{"formula": "MgZn3O4 (magnesium zinc oxide)", "sg": "Pmm2", "case": "+1.5% biaxial strain parallel to (001)", "xc": "DFT-PBE", "longest O–X distance (X = first-shell neighbor) [Å]": 2.016, "relative change in the (001) interplanar spacing [%]": -2.289}
{"formula": "Ge3SSeTe", "sg": "Cm", "case": "shear strain of +6.75% between the [010] and [001] directions", "xc": "GLLB-SC", "harmonic mean of the directional hole effective masses [m₀]": 0.158}
{"formula": "H2ZrTeO6", "sg": "R-3", "case": "8 GPa", "xc": "GLLB-SC", "calculated energy band gap [eV]": 5.5}
{"formula": "K2BaSi4 (potassium barium silicide)", "sg": "Ima2", "xc": "DFT-PBE", "longest Si–X distance (X = first-shell neighbor) [Å]": 2.466}
{"formula": "InAl2P2As", "sg": "P3m1", "xc": "DFT-PBE", "compression modulus [GPa]": 69}
{"formula": "BaPbTi2O6 (barium lead titanium oxide)", "sg": "Fm-3m", "xc": "DFT-PBEsol", "mass per unit volume [g/cm^3]": 7.206, "average nearest-neighbor distance ⟨dNN⟩ [Å]": 2.140, "unit cell dimension a [Å]": 7.907, "mean Pb-site bond distance (CN = 12) [Å]": 2.795}
{"formula": "VSnS3Se", "sg": "P3m1", "xc": "DFT (LDA)", "magnetic moment [μ_B/atom]": 0.2}
{"formula": "GaInN2 (gallium indium nitride)", "sg": "Cm", "xc": "DFT-PBE", "cell volume per atom [Å3/atom]": 14}
{"formula": "Sr2InTaO6 (strontium indium tantalum oxide)", "sg": "C2/m", "xc": "DFT-PBE", "enthalpy of formation [eV per atom]": -2.7}
{"formula": "AuBiS2 (gold bismuth sulfide)", "sg": "P3m1", "xc": "PBEsol+D3(BJ)", "remark": "doubtful: it includes the strain energy of another functional's geometry", "enthalpy of formation [eV per atom]": 0.0}
{"formula": "NiPdSi2 (nickel palladium silicide)", "sg": "P2_1", "case": "+4.5% biaxial strain parallel to (100)", "xc": "DFT-PBEsol", "cell volume per atom [Å3/atom]": 13}
{"formula": "Na2SrSnO4", "sg": "P-6m2", "case": "-0.8% uniaxial strain along [0001]", "xc": "PET-MAD-S 1.6+D3(BJ) (machine-learned potential)", "ΔE vs. the undeformed cell [meV per atom]": 0.500, "tension-positive uniaxial stress [GPa]": -1.353}
{"formula": "Rb2TeCl3Br3", "sg": "R3m", "case": "same cell size and shape as K2TeCl3Br3", "xc": "DFT-PBEsol", "average nearest-neighbor distance ⟨dNN⟩ [Å]": 2.831, "mean Rb-site bond distance (CN = 12) [Å]": 3.661}
{"formula": "Bi3TeSe2", "sg": "P-3m1", "case": "-3% biaxial strain parallel to (0001)", "xc": "GFN1-xTB (tight binding)", "cell volume per atom [Å3/atom]": 28}
{"formula": "CsCl-type RhMn", "experimental value": "RhMn (tetragonal CuAu (L1_0) type, P4/mmm): ordered moment 2.3 μB (for Mn, 77 K, neutron diffraction)", "xc": "DFT-PBE", "remark": "not the ground state", "average DOS within approximately ±0.4 eV of the Fermi level [states/eV per atom]": 1.146, "largest atomic spin magnetic moment [Bohr magnetons]": 3.547}
{"formula": "CdZnO2 (cadmium zinc oxide)", "sg": "Cm", "case": "-0.75% biaxial strain parallel to (001)", "xc": "DFT-PBE", "ΔE vs. the undeformed cell [meV per atom]": 0.633, "direction-averaged in-plane stress σip (positive for tension) [GPa]": -0.903}